When ZrTiSe3Te (P21/m) is calculated with rev-vdW-DF2, the volume per atom is 24.4 Å³/atom. We ran PBE on elpasolite Cs2KInF6 (Fm-3m) (+4.5% shear strain between [110] and [001]) and found that its average nearest-neighbor distance is 2.395 Å, its minimum first-shell distance around Cs is 3.269 Å and its maximum distance from Cs to its first-shell neighbors is 3.439 Å.